{"formula": "H impurity at the bcc Mo Σ5 (210)[001] symmetric tilt GB", "case": "interstitial, 1.13 solute atoms per nm²", "xc": "PBEsol + Landauer transport", "remark": "the same calculation in r2SCAN missed its lab check on pure metals' clean boundaries; may not be converged", "specific resistance added to the clean boundary's [fΩ m²]": 0.008, "specific resistance [fΩ m²]": 0.916, "mean electron reflection probability [%]": 53.4, "Landauer conductance per area [×10¹⁵ S/m²]": 0.5833}
{"formula": "an O vacancy holding two H in amorphous In-Ga-Zn oxide (In:Ga:Zn = 5:1:6)", "xc": "DD-PBE0", "remark": "a learned potential made the glass; not checked against measurements; a larger cell would probably lower r2SCAN's barrier at some sites", "standard deviation over sites of the lowest single-hop barrier (charge 0, from two H on metals to one H on metal and a hydroxyl) [eV]": 0.23, "standard deviation over sites of the lowest single-hop barrier (charge 0, from two H on metals to H2) [eV]": 0.19}
{"formula": "amorphous InGaZnO4 of low density (5.53 g/cm³)", "case": "O atom (bonded to 1 In, 2 Ga and 1 Zn; 3.01 Å from the defect) at interstitial H (charge -1; as H on metal; nearest metals Ga at 1.5 Å, Ga at 2.5 Å, Ga at 2.6 Å, Zn at 3.2 Å and Ga at 3.4 Å)", "xc": "r²SCAN", "remark": "such values missed their lab check; a learned potential made the glass; usually not the lowest form at this charge; includes a lasting rearrangement of the glass", "quadrupole coupling C_Q of ¹⁷O [MHz]": 2.94, "field-gradient asymmetry η": 0.75}
{"formula": "AbbA BaC structure of the antiparallel (AP) bilayer with ZrSe2 above GaSe", "case": "sites lettered from the bottom, anions in capitals, strained to a common lattice", "xc": "rev-vdW-DF2", "remark": "not checked against measurements", "electrostatic potential step (vacuum above minus below) [mV]": -39.3, "interlayer shear mode of rigid layers [cm-1]": 10.9, "interlayer breathing mode of rigid layers [cm-1]": 28.2}
{"formula": "silicon-rich hydrogenated amorphous silicon nitride (SiN:H) with 13% H (modelled as Si52N56H16)", "case": "reaction Si-Si + HF → Si-F + H-Si of one molecule with one Si-Si bond, at one 2.44 Å bond picked for a low product, with the attacked Si bonded to 3 N and 1 Si, and the leaving Si to 3 N and 1 Si at angles of 90°, 114° and 119° to the bond, with the molecule beside it, before it reacts", "xc": "r²SCAN+rVV10", "remark": "the glass is a bond-switching model", "distance from the attacked Si to the leaving Si [Å]": 2.48, "distance from the attacked Si to the molecule's F [Å]": 2.75, "distance from the molecule's F to the transferred H [Å]": 1.09, "distance from the leaving Si to the transferred H [Å]": 3.53}
{"formula": "the gas-phase dissociative electron attachment e⁻ + Ru(MeCp)(dmpd) → Ru(dmpd)⁻ + MeCp", "case": "dmpd: 2,4-dimethylpentadienyl", "xc": "r²SCAN-D4//ωB97X-D3(BJ)", "remark": "not checked against measurements", "thermochemical threshold energy at 0 K [eV]": 4.45}
{"formula": "loss of one H atom from adsorbed CH3CH(CH3)NCHCNC(CH3)CH3 to the surface, forming CH3CH(CH3)NCHCNC(CH2)CH3* and H*, on Si-terminated NiSi2(111)", "xc": "r²SCAN+rVV10//rev-vdW-DF2", "remark": "the same calculation in rev-vdW-DF2 missed its lab check", "activation barrier from the adsorbed reactant [eV]": 0.80}
{"formula": "alpha-quartz SiO2", "case": "mercury substitutional on silicon (Hg_Si), net spin 0 μB at charge 0 and 1 μB at charge -1, in a metastable form at charge -1", "xc": "HSE06", "remark": "a lower electronic state was found; such energies were too low in their lab check", "vertical photoionization energy (electron release from charge -1) [eV]": 6.71, "vertical emission energy if radiative (hole capture at charge -1) [eV]": 1.12}